Within rev-vdW-DF2, two α-In₂Se₃-type In₂S₃ layers, the upper one fourfold side down and the lower one fourfold side up, sliding from AcBbA BcCaB to AcBbA CaAbC stacking (at -4% biaxial strain, sites lettered from the bottom, anions in capitals) (remark: not checked against measurements) is found to have a monolayer 2D elastic constant C11 of 96.2 N/m and a monolayer 2D elastic constant C12 of 42.9 N/m. WSSe bilayer sliding from AbA BcB to AbA CaC stacking, lower layer S-W-Se and upper layer Se-W-S from the bottom (at +4% biaxial strain, sites lettered from the bottom, anions in capitals) was studied in LDA (remark: not checked against measurements), where its monolayer 2D elastic constant C11 equals 108.0 N/m and its monolayer 2D elastic constant C12 equals 21.8 N/m.